Crystal; Symmetry; Theory; Remark; Energy of formation [eV/atom]
trigonal NbV3CN3; P3m1, trigonal; r2SCAN; -; -1.01
SnGe4Si; P3m1; PBEsol; -; 0.06
HfPtNiIn; F-43m; PBEsol; -; -0.63
rhombohedral Lu2ZrN2; R-3m, rhombohedral; r2SCAN+rVV10; doubtful: it includes the strain energy of another functional's geometry; -1.66
hexagonal Au5In; P-62m, hexagonal; PBEsol; -; -0.10
rhombohedral Pb5C2Ge2Sn; R3m, rhombohedral; r2SCAN+SOC; -; 0.88
cubic TaNb3C4; Pm-3m, cubic; r2SCAN+SOC; -; -0.70
monoclinic Cd3PBrI2; Pm, monoclinic; HSE06; -; -0.66
tetragonal Rb2CdGeSe4; I-42m, tetragonal; r2SCAN; -; -0.96
trigonal ScAl2F9; P-3m1, trigonal; r2SCAN+D3(BJ)-ATM; -; -3.99
trigonal Ca2MgO3; P-3m1, trigonal; HSE06; -; -2.89
rhombohedral Ca3Lu4O9; R32, rhombohedral; r2SCAN; -; -3.51